Simulation summary

When Heusler TaNi2Ga is calculated with PBEsol+DMFT, the largest local d moment surviving at long times in the paramagnet is 0.057 μB, the instantaneous d-shell moment (maximum over sites) is 1.019 μB and the mass enhancement m*/m is 1.200.